First-principles data

PBEsol predicts that TaTiC [P2₁/m, No. 11] (remark: without LO-TO splitting) has a highest Γ-point phonon frequency of 676 cm^-1.